Calculated properties

alpha-Al2O3, Ge-Cl pair (Ge(Al)–Cl(O)), charge -2, atom: Al with 4 O at 1.84 to 2.37 Å, 2.5 Å from the defect by r²SCAN ΔSCF (remark: such values missed their lab check, which had only other elements) → Al 2p initial-state CLS vs. defect-free bulk -1.01 eV
Al2O3 on Si(001), Al atom (bonded to 4 O at 1.71 to 1.86 Å; 4.5 Å from the defect's centre; 3.2 Å into the amorphous Al2O3 from the interface) at a Si dangling bond (backed by two Si and one O) (charge 0; spin moment 1 μB; 0.6 Å into the Si from the interface) in a stack by PBEsol ΔSCF on HSE06 geometries (remark: atoms' shifts narrowly missed their lab check; one small model of the interface; the frozen core made Al's shifts 12% off in test molecules) → Al 2p ΔBE, initial-state part (with defect minus without, same atom) 0.00 eV, final-state contribution to the Al 2p core-level shift relative to the same atom without the defect -0.05 eV